DFT results

hybrid DFT (HSE06) run on O vacancy near the SiO2/4H-SiC interface on the polar basal-plane faces, depth 3.8 Å in a-SiO2 from interface 2 with the C face (000-1) of 4H-SiC, site with 2 Si neighbours (remark: one site in one model; this method missed its lab check) finished: position of the +2/0 charge transition level relative to the valence-band maximum of 4H-SiC = 1.47 eV, depth of the +2/0 charge transition level below the conduction band edge of 4H-SiC = 1.67 eV, thermodynamic transition level ε(+2/0) relative to the valence band maximum of amorphous SiO2 = 3.68 eV, CTL (+2/0) depth below the a-SiO2 CBM = 3.79 eV